Computed values

Within r2SCAN, Ni3Al2 [Fdd2] is found to have a bare conduction-electron plasma energy Ep of 3.67 eV, a lowest bare plasma energy over all polarisations of 2.68 eV, a lowest plasmon energy of 18.29 eV, a plasmonic quality factor −ε1/ε2 at 633 nm of 0.07, an αs (opaque sample) of 43 % and a visible light transmission (VLT) through a 10 nm film of 29 %.